First-principles data

Crystal; Space group; System; Method; Remark; Result
YScPb; I4/mmm; -1.5% biaxial strain in the (001) plane; DFT (r2SCAN); -; "density of states within about 0.2 eV of the Fermi level 1.182 states/eV per atom; energy relative to the unstrained cell 5.553 meV/atom; mean in-plane stress, positive in tension -2.260 GPa"
Ca3SiS; Pm-3m; -; DFT-PBE; -; "density 2.085 g/cm³; mean distance to the nearest neighbour 2.836 Å; lattice constant a 5.237 Å; mean distance from the Si site to its 12 nearest neighbours 3.703 Å"
Hg2 S1 Se1; Amm2; -; DFT (LDA); doubtful: it includes the strain energy of another functional's geometry; energy of formation 0.0 eV per atom
Co5BiO12; C2/m; -; PBE+D3(BJ); -; largest spin moment on one atom 0.643 μB
Te2 Zr1; P-3m1; -; DFT-PBEsol; -; "density of states within about 0.2 eV of the Fermi level 0.342 states/eV per atom; mean Fermi velocity 5.369 10⁵ m/s"
Cd1 S3 Te1 Zn3; Pmm2; lattice parameters set to CdSn3S3Te values; DFT-PBEsol; -; computed band gap 0.0 eV
Hf2 N3 V1; P2/m; ε_biax = -2.4% in the (001) plane; DFT-PBEsol; -; volume 10 Å³ per atom
Hf1 N3 Zr2; I4/mmm; ε_biax = +1% in the (100) plane; PET-MAD-S 1.6 (machine-learned potential); -; "energy relative to the unstrained cell 3.085 meV/atom; mean in-plane stress, positive in tension 4.058 GPa"
As2 Cu3 K3; R-3m; -; DFT (r2SCAN); -; volume 24 Å³ per atom
Br2 Ca4 N1 Sb1; I-4m2; -; revPBE+D3(BJ); -; volume 26 Å³ per atom
Ge2 N4 Si1; P21/m; +4.5% shear, axes [001] and [010]; DFT-PBE; -; "hole mass (harmonic mean over directions) 1.379 m_e; energy relative to the unstrained cell 5.681 meV/atom; shear stress 3.364 GPa"
Mn5 Nb4 Ni3; P-6m2; -; DFT-PBE; -; "lattice constant a 4.828 Å; lattice constant c 7.805 Å"
C2 Hf1 Nb1; P4/mmm; -; DFT (r2SCAN); -; density of states within about 0.4 eV of the Fermi level 0.280 states/eV per atom
Co3 Pb2; R-3m; -; PET-OMat-S (machine-learned potential); -; volume 17 Å³ per atom
Al8 Ba1 Sr1; C2/m; -; PET-OMAD-S (machine-learned potential); -; bulk modulus 51 GPa
F4 Sn1; I4/mmm; ε_biax = -1.6% in the (001) plane; SCAN; -; computed smallest direct gap 4.285 eV
As1 Au1 Ga1 P1; R3m; -; PET-MAD-S 1.6 (machine-learned potential); -; bulk modulus 76 GPa
B4 C4 Ca1 Zr1; P4/m; -; DFT-PBEsol; -; density of states within about 0.2 eV of the Fermi level 0.104 states/eV per atom
C1 Hf4 N3; Cmmm; ε_biax = +1% in the (001) plane, all other strains zero; DFT (r2SCAN); -; density of states within about 0.2 eV of the Fermi level 0.266 states/eV per atom
Ge1 Si7; P-43m; -; DFT-PBEsol; -; volume 20 Å³ per atom
B2 Co1 Fe1; Pmn21; -; WC; doubtful: it includes the strain energy of another functional's geometry; energy of formation -0.4 eV per atom
Ba1 Ca1 O6 Sn2; Pmm2; -; rigid-ion Morse (force field); without LO-TO splitting; top optical phonon 799 cm⁻¹
O8 Sn1 Ta2 Ti1; I-42m; -; HSEsol; -; computed smallest direct gap 1.512 eV
As1 Ga1 In2 Sb2; Pmn21; +1.2% [100] uniaxial strain; DFT (LDA); -; volume 30 Å³ per atom
InGa4YN6; P3m1; -0.5% biaxial strain in the (0001) plane; PET-OMat-S (machine-learned potential); -; volume 13 Å³ per atom
Ge3SiO8; Immm; -2.4% uniaxial strain along [100]; DFT-PBE; -; mean electron mass 0.29 electron masses
Ge1 Hf1 O7 Y2; Cm; -; MACE-MPA-0 (machine-learned potential); -; energy of formation -3.1 eV per atom
Cd2STe; R3m; +1% uniaxial strain along [1-100]; DFT-PBEsol; -; mean transverse strain -0.353 %
N5 Nb1 Ti4; C2/m; ε_biax = +1% in the (010) plane; SevenNet-l3i5 (machine-learned potential); -; volume 10 Å³ per atom
BiAlO3; R3m; +0.5% biaxial strain in the (0001) plane; DFT (LDA); -; mean electron mass 0.25 electron masses
α-Ga2O3; R-3c; -2% biaxial strain in the (0001) plane; DFT-PBEsol; -; lowest optical phonon at the zone centre (negative if imaginary) 156.6 cm⁻¹
δ-HAlO2; Pmn21; at p = 5 GPa; GW (G0W0@PBE); -; computed smallest direct gap 8.746 eV